DFT results

lithium gallium tungsten oxide (LiGaW2O8) (P2/c), negative charge carriers (e⁻)
functional: HSE06 with spin–orbit coupling
highest power factor over relaxation time (300 K): 8.3 ×10¹⁰ W/(m K² s)
highest power factor over relaxation time (600 K): 11 ×10¹⁰ W/(m K² s)
highest power factor over relaxation time (900 K): 11 ×10¹⁰ W/(m K² s)

F2S3SnSr2 (Pnma), T = 300 K
functional: r2SCAN
cubic forces at classical thermal displacements percent of harmonic: 20
four phonon percent of heat carrying phonons scattering: 7
tunnelling percent of conductivity: 12